[r2SCAN ΔSCF] monoclinic HfO2 (P21/c), S on O's site next to Sr on Hf's site, charge +2, on the O site with 3 Hf at 2.04 to 2.14 Å, atom: O with 1 S at 1.65 Å, 2 Hf at 2.10 to 2.39 Å and 1 Sr at 2.44 Å, 1.6 Å from the defect (remark: such values missed their lab check): O 1s BE shift referenced to the same crystallographic site in the pristine host = 2.36 eV, O 1s XPS chemical shift vs. the mean of all oxygen sites in the defect-free crystal = 2.12 eV, initial-state component of the oxygen 1s XPS chemical shift, referenced to the same crystallographic site in the defect-free host = 2.41 eV, final-state relaxation contribution to the O 1s BE shift from the perfect-lattice value at the same site = -0.05 eV
[HSE06 ΔSCF on r2SCAN geometries] amorphous oxide with a metal composition of In:Ga:Zn = 1:3:6, O atom (neighbours Zn at 1.90 Å (which has 3 O), Zn at 1.97 Å (4 O), Zn at 2.02 Å (4 O), Zn at 2.05 Å (4 O); 2.74 Å from the defect) at an O vacancy (charge +2; the missing O was bonded to 1 Ga and 3 Zn; nearest metals Zn at 2.3 Å, Zn at 2.5 Å, Zn at 2.6 Å, Ga at 2.8 Å and Zn at 3.2 Å) (remark: not checked against measurements; a learned potential made the glass; includes a lasting rearrangement of the glass; without the cell's charged background, about 0.2 eV higher per unit of positive charge): core-electron binding energy shift ΔCEBE of O 1s from the O mean in the defect-free film = 0.62 eV
[LAK ΔSCF on r2SCAN geometries] amorphous In-Ga oxide (In:Ga = 1:5), O atom (neighbours Ga at 1.88 Å (which has 4 O), Ga at 1.90 Å (5 O), Ga at 1.91 Å (5 O)), defect-free, quenched sample 8 (remark: not checked against measurements; a learned potential made the glass): core-electron binding energy shift ΔCEBE of O 1s from the O mean in the defect-free film = 0.58 eV
[LAK ΔSCF on r2SCAN geometries] amorphous indium zinc oxide with an atomic In:Zn ratio of 2:1, O atom (of a hydroxyl; neighbours In at 2.20 Å (which has 5 O), In at 2.32 Å (6 O), In at 2.41 Å (6 O); H at 1.027 Å; 1.03 Å from the defect) at an O vacancy holding two H (charge +2; as one H on metal and a hydroxyl; the missing O was bonded to 2 In and 2 Zn; nearest metals Zn at 2.2 Å, In at 2.2 Å, Zn at 2.3 Å, In at 2.6 Å and In at 2.9 Å) (remark: a learned potential made the glass; includes a lasting rearrangement of the glass; without the cell's charged background, about 0.2 eV higher per unit of positive charge): core-electron binding energy shift ΔCEBE of O 1s from the O mean in the defect-free film = 1.29 eV
[HSE06 ΔSCF on r2SCAN geometries] amorphous oxide with a metal composition of In:Ga:Zn = 1:4:1, O atom (neighbours Ga at 1.82 Å (which has 4 O), Ga at 1.93 Å (5 O), In at 2.22 Å (2 O); 3.57 Å from the defect) at an O vacancy holding one H (charge -1; as H on metal; the missing O was bonded to 1 In and 2 Ga; nearest metals Ga at 1.8 Å, Ga at 2.0 Å, In at 2.5 Å, Zn at 3.3 Å and Ga at 3.4 Å) (remark: not checked against measurements; a learned potential made the glass; it may ionize in a larger cell; metals trap two of the electrons, and in HSE06 such forms are almost never as stable as charge +1; without the cell's charged background, about 0.2 eV higher per unit of positive charge): core-electron binding energy shift ΔCEBE of O 1s from the O mean in the defect-free film = -0.89 eV
[HSE06 ΔSCF on r2SCAN+rVV10 geometries] clean (010) surface of β-Ga₂O₃, O atom (bonded to H and C; donating an H bond to O) of intact adsorbed acetylacetone (enol), surface coverage 0.73 nm⁻² (remark: not checked against measurements; the surface is metastable, as it has a lower form; at best metastable, as a reacted form is lower; a bond of the surface opens): O 1s CLS relative to the O bonded to H and C in gas-phase acetylacetone (Hacac) = -1.32 eV
[PBEsol ΔSCF on HSE06 geometries] SiO₂ on polar 4H-SiC surfaces, O atom (bonded to 1 H at 1.02 Å and 2 Si at 1.76 to 1.81 Å; bonded to the added H; 2.7 Å into the amorphous SiO2 from the interface at the Si face (0001) of 4H-SiC) at an O vacancy with added 2 H (charge +2; 1.2 Å into the amorphous SiO2 from the interface at the Si face (0001) of 4H-SiC) in a stack (remark: atoms' shifts narrowly missed their lab check; one small model of the interface; the passivant doesn't stay bonded at the defect): E_B(O 1s, with defect) − E_B(O 1s, same atom without defect) = 2.64 eV, O 1s core-level shift in the initial-state approximation, with respect to the same atom in the absence of the defect = 2.98 eV, core-hole screening contribution to the O 1s shift with respect to the same atom in the absence of the defect = -0.34 eV
[r2SCAN ΔSCF on HSE06 geometries] o-Hf₀.₅Zr₀.₅O₂(100) on a-SiO₂, O atom (bonded to 2 Hf at 2.00 to 2.26 Å and 2 Zr at 2.22 to 2.28 Å; 3.2 Å from the defect's centre; 2.4 Å into the orthorhombic Hf0.5Zr0.5O2 from the interface) at an O vacancy with added F (charge +1; 0.4 Å into the orthorhombic Hf0.5Zr0.5O2 from the interface) in a stack (remark: atoms' shifts narrowly missed their lab check; one small model of the interface; the alloy is an ordered stand-in): ΔBE O 1s vs. the mean reference line in pristine orthorhombic Hf₀.₅Zr₀.₅O₂ = 0.67 eV
[r2SCAN ΔSCF on r2SCAN+rVV10 geometries] hydroxylated w-ZnO(0001) with a bridging OH coverage of 5.6 nm⁻², O atom (in HOZn; bonded to H and Zn, and to Zn of the surface) of the adsorbed product of the step O-ZnEt* + OH → O-Zn(OH)* + Et (earlier: ZnEt2 binds at O-H and loses Et as C2H6), surface coverage 0.92 nm⁻² (remark: not checked against measurements; the slab has an unscreened polarization field; the product may have lower forms): XPS chemical shift of O 1s vs. O bonded to 2 H in H₂O(g) = -5.10 eV, initial-state component of the O 1s binding energy shift with respect to O coordinated by 2 H atoms in gaseous H₂O = -1.73 eV, final-state contribution to the O 1s core-level shift relative to O bonded to 2 H in gas-phase H₂O = -3.37 eV
[r2SCAN ΔSCF] amorphous InGaZnO4 (cooled at 3 K/ps), random atom, defect-free (remark: not checked against measurements; a learned potential made the glass): average O 1s binding energy shift of the 5 O atoms coordinated by 2 In, 1 Ga and 1 Zn, with respect to the O average in the defect-free film = -0.12 eV, chemical shift of the O 1s binding energy with respect to its average in the defect-free film, averaged over the 3 O atoms bound to 2 In and 2 Zn = -0.41 eV, chemical shift of the O 1s binding energy with respect to its average in the defect-free film, averaged over the 3 O atoms bound to 3 In and 1 Zn = -0.20 eV
[HSE06 ΔSCF] HfO₂-on-silicon system with (001) substrate orientation, O atom (bonded to 4 Hf at 2.09 to 2.26 Å; 2.5 Å from the defect's centre; 3.9 Å into the amorphous HfO2 from the interface) at an O vacancy (charge 0; 5.3 Å into the amorphous HfO2 from the interface) in a stack (remark: atoms' shifts narrowly missed their lab check; one small model of the interface): E_B(O 1s, with defect) − E_B(O 1s, same atom without defect) = 0.03 eV
[HSE06 ΔSCF on r2SCAN geometries] amorphous oxide with a metal composition of In:Ga:Zn = 2:1:2, O atom (of a hydroxyl; neighbours Zn at 2.13 Å (which has 5 O), In at 2.21 Å (6 O), Zn at 2.21 Å (5 O); H at 0.965 Å; 0.96 Å from the defect) at interstitial H (charge -1; as a hydroxyl; nearest metals In at 2.7 Å, Zn at 2.7 Å, Zn at 2.7 Å, Ga at 2.9 Å and Zn at 3.0 Å) (remark: a learned potential made the glass; metals trap two of the electrons, and in HSE06 such forms are almost never as stable as charge +1; includes a lasting rearrangement of the glass; without the cell's charged background, about 0.2 eV higher per unit of positive charge): core-electron binding energy shift ΔCEBE of O 1s from the O mean in the defect-free film = 1.06 eV